Simulation summary

compound; symmetry; system; functional; remark; emission width at 0 K (hole capture at charge 0) [eV]
4H-SiC; P63mc; Cl on C's site next to interstitial H, on the hexagonal site of C, net spin 1 μB at charge +1 and 0 μB at charge 0, in a metastable form at charge +1; r²SCAN; "depends on the cell's size; such values missed their lab check"; 0.44